First-principles data

According to optB88-vdW//rev-vdW-DF2, CH3C(O)O adsorbed on Ir(111) precovered with 9.7 O per nm² (1.03 nm² cell) (remark: the same calculation in rev-vdW-DF2 missed its lab check on clean surfaces; the layer rearranges into a higher form than its reference, and a lower one may exist; the search may have missed a lower arrangement of the layer) has a reaction energy to form it from the gases CH4, H2O and H2 of 2.01 eV and an adsorption energy difference from the bare surface (positive if weaker) of 0.77 eV.
According to HSE06 (relaxed in HSE06), interstitial H in a-InGaZnO4 at a reduced density of 4.75 g/cm³ (mean over sites, Fermi level at the conduction band minimum, against ½H2) (remark: a learned potential made the glass; not checked against measurements; some of its traps are shallow in r2SCAN, and may ionise in a larger cell) has an energy of formation for charge state -1 of 0.04 eV.
According to optB88-vdW//rev-vdW-DF2, SiClOH adsorbate on the silicon-terminated (112) face of tetragonal-phase MoSi2 (remark: the same calculation in rev-vdW-DF2 missed its lab check) has a formation energy relative to H2O(g), SiH4(g), HCl(g) and H2(g) of -2.31 eV.
According to rev-vdW-DF2, c-CCCHCHCHCH/Ru(0001) (remark: this method missed its lab check) has a formation energy referenced to gas-phase CH4 and H2 of 5.86 eV.
According to rev-vdW-DF2, adsorbed Mo(CO)2(NO) on Mo(111) (remark: this method missed its lab check) has a formation energy (reference states: Mo(s), CH4(g), H2O(g), NH3(g), H2(g)) of 2.50 eV.
At the r²SCAN+rVV10//rev-vdW-DF2 level, RhCl2 adsorbed on Rh(211) (remark: the same calculation in rev-vdW-DF2 missed its lab check; the slab's lower magnetic state isn't used) shows a formation energy referenced to solid Rh and gas-phase HCl and H2 of -2.80 eV.
According to optB88-vdW//rev-vdW-DF2, Ir(CO)(ads) on IrAl(110) with Al/Ir termination (remark: the same calculation in rev-vdW-DF2 missed its lab check) has a formation energy taking Ir(s), CH4(g), H2O(g) and H2(g) as the reference states of 1.89 eV.
According to RPBE//rev-vdW-DF2, BC adsorbate on the silicon-terminated (112) face of tetragonal-phase WSi2 (remark: the same calculation in rev-vdW-DF2 missed its lab check) has a reaction energy to form it from the gases BH3, CH4 and H2 of 1.33 eV.
According to HISS, oxygen vacancy near the Si4O5N2/Si(001) interface (4.8 Å into the amorphous Si4O5N2 from interface 2, at a site bonded to 2 Si, Fermi level at the VBM of Si, against O2 molecules) (remark: one site in one model; not checked against measurements) has a formation energy for a defect charge of 0 of 6.02 eV.
According to DFT-r2SCAN, the O-site N dopant in amorphous InGaZnO (In/Ga/Zn = 10/1/1) (at an O site originally bonded to In at 2.01 Å, In at 2.12 Å, In at 2.14 Å, Fermi level at the conduction band minimum, against ½N2 and ½O2) (remark: a learned potential made the glass; not checked against measurements, and a related check on crystals missed; a single hole may be bound too weakly; one site in one model) has an energy of formation for charge state 0 of 4.68 eV.
At the RPBE//rev-vdW-DF2 level, CH3CC(ads) on RhAl(110) with Al/Rh termination (remark: the same calculation in rev-vdW-DF2 missed its lab check) shows a formation energy referenced to gas-phase CH4 and H2 of 4.40 eV.
At the RPBE//rev-vdW-DF2 level, adsorbed OCHC(O)O on Cu(111) (remark: the same calculation in rev-vdW-DF2 missed its lab check) shows a reaction energy to form it from the gases H2O, CH4 and H2 of 4.93 eV.
According to HSE06 (relaxed in HSE06), interstitial fluorine in amorphous indium gallium oxide (In:Ga = 1:2) (at a site where it rests at charge -1 as a fluoride ion, with F bonded to Ga at 1.95 Å, In at 2.13 Å, Fermi level at the conduction band minimum, against ½F2) (remark: a learned potential made the glass; not checked against measurements; one site in one model) has an energy of formation for charge state -1 of -2.93 eV.
At the DFT-r2SCAN level, nitrogen substituting for oxygen in amorphous In2O3 (mean over sites, Fermi level at the conduction band minimum, against ½N2 and ½O2) (remark: a learned potential made the glass; not checked against measurements, and a related check on crystals missed; a single hole may be bound too weakly) shows an energy of formation for charge state 0 of 4.69 eV.
At the r²SCAN+rVV10//rev-vdW-DF2 level, Ir(Me-amd)(CO) adsorbed on Si-terminated IrSi(011) (axes b < a < c) (Me-amd: N,N'-dimethylacetamidinate) (remark: the same calculation in rev-vdW-DF2 missed its lab check) shows a formation energy (reference states: Ir(s), CH4(g), NH3(g), H2O(g), H2(g)) of 4.48 eV.
At the rev-vdW-DF2 level, Pt(MeCp) adsorbed on Pt(111) (remark: this method missed its lab check) shows a formation energy referenced to solid Pt and gas-phase CH4 and H2 of 5.35 eV.
At the RPBE//rev-vdW-DF2 level, CCCHCC on Al-terminated θ-CuAl2(001) (remark: the same calculation in rev-vdW-DF2 missed its lab check) shows a formation energy referenced to gas-phase CH4 and H2 of 9.20 eV.
According to rev-vdW-DF2, AlBrI adsorbed on Al-terminated Al3Ti(110) (remark: this method missed its lab check) has a formation energy taking Al(s), HBr(g), HI(g) and H2(g) as the reference states of -3.59 eV.
At the DFT-HSE06 level, an O vacancy in amorphous Ga-Zn oxide (Ga:Zn = 1:1) (mean over 5 sites with 1 Ga + 2 Zn around the O site, Fermi level at the conduction band minimum, against ½O2) (remark: a learned potential made the glass; not checked against measurements) shows an energy of formation for charge state +2 of 4.55 eV.